compound & case & functional & remark & result \\
\hline
Ta(CH$_{2}$)(CH$_{3}$) adsorbed on (10$\bar{1}$1)-oriented ε-TaN terminated by nitrogen atoms & - & optB88-vdW//rev-vdW-DF2 & the same calculation in rev-vdW-DF2 missed its lab check; some starts fell apart, so it may be short-lived & formation energy (reference species: Ta(s), CH$_{4}$(g), H$_{2}$(g)) 0.62 eV \\
Rh(100) with adsorbed CF$_{2}$C(O)O & - & optB88-vdW//rev-vdW-DF2 & the same calculation in rev-vdW-DF2 missed its lab check & reaction energy of formation from gaseous H$_{2}$O, CH$_{4}$, HF and H$_{2}$ 3.37 eV \\
oxygen vacancy (V_O) close to the interface between amorphous La$_{2}$O$_{3}$ and amorphous SiO$_{2}$ & with the Fermi level at the a-La$_{2}$O$_{3}$ VBM and O$_{2}$ molecules as reference state, 0.5 Å into a-La$_{2}$O$_{3}$ from interface 1, bonds to 2 lanthanum and 1 silicon & r2SCAN meta-GGA & one site in one model; a nearby site is lower; a lower state of another sort isn't counted; not converged with the cell's size; a lower structure may be missing; not checked against measurements & E$_{f}$ (q = +2) 3.69 eV \\
CHCNH adsorbed on Co/Si-terminated CoSi2(110) & - & optB88-vdW//rev-vdW-DF2 & the same calculation in rev-vdW-DF2 missed its lab check & E$_{f}$ [CH$_{4}$(g)/NH$_{3}$(g)/H$_{2}$(g) reference] 2.87 eV \\